[r²SCAN+SOC] Ca3UO6 (R-3): spin-orbit-induced spin splitting in the valence band = 0.00 meV, valence-band spin-splitting constant = 0.00 eV Å, SOC-induced conduction-band spin splitting = 0.00 meV, spin-splitting coefficient α_CB = 0.00 eV Å